Computed values

| compound | symmetry | case | theory | magnetic moment per atom [Bohr magnetons per atom] |
|---|---|---|---|---|
| Ge2 Pd3 Ru1 Si2 | P4mm | under biaxial strain of +0.75% in the (001) plane | r2SCAN | 0.07 |
| Ba2 Cd1 O6 Os1 | Fm-3m | - | PBEsol | 0.20 |
| Si1 V1 Zr1 | P-62m | fixed ZrTiSi cell | HSE06 | 0.70 |
| VPdSi | Pnma | - | HSE03 | 0.69 |